hybrid DFT (HSE06) gives Ge8Se2TeS5 (Cm) (remark: doubtful) a median photon energy of the optical transitions of 2.232 eV. DFT (r2SCAN) gives Se-site Te (TeSe) in S6 Se2 Sn3 Ti1 (R-3m, rhombohedral) (1 in 4) a median photon energy of the optical transitions of 3.828 eV. DFT-PBEsol gives Cd2 S3 Zn1 (Cm, monoclinic) a median photon energy of the optical transitions of 5.680 eV. DFT-PBEsol gives S3 Sc1 Y1 (Cmcm, orthorhombic) a median photon energy of the optical transitions of 4.521 eV.